First-principles data

Task: estimate the Stillinger-Weber (force field) result for Hg4ZnSeTe4 (space group I-4m2, #119) (under biaxial strain of +2% in the (001) plane).
Answer: atomic volume 31.9 Å^3/atom